DFT results

## MnCo2CuC (P4/mmm)
DFT (r2SCAN) results
maximum local magnetic moment: 4.03 μ_B
saturation magnetisation μ_0M_s: 1.50 T
Fermi-level spin polarization magnitude: 38 %
energy change from FM to the most stable non-FM ordering: 50 meV per magnetic atom

## Rh3PS4 (Cc)
DFT (r2SCAN) results
magnetic moment: 0.0 μB/atom

## K2LiAs3Te3O18 (P321)
r²SCAN+rVV10 results
E_f: -1.4 eV per atom

## RbAgCuF6 (C2/c)
r²SCAN+rVV10 results
calculated minimum direct band gap: 1.00 eV